Simulation summary

the reaction MoOCl4* → MoOCl3* + Cl* on Mo(110) precovered with 8.0 Cl per nm², 1.12 nm² cell / RPBE//rev-vdW-DF2 (remark: the layer rearranges into a higher form than its reference, and a lower one may exist; any barrier to entering the layer is left out; only an estimate, as no saddle converged; the top lies below the separated reactants or products) / transition-state energy referenced to the vapour-phase reactant -0.09 eV
reaction Ru(dmbd)(CO)3* → Ru(CO)3* + dmbd* on Ru(0001) precovered with 7.5 H per nm², 1.59 nm² cell, dmbd: 2,3-dimethylbutadiene / r2SCAN+rVV10//rev-vdW-DF2 (remark: the same calculation in rev-vdW-DF2 missed its lab check on clean surfaces' barriers; DFT didn't follow the whole path) / transition-state energy referenced to the vapour-phase reactant -2.68 eV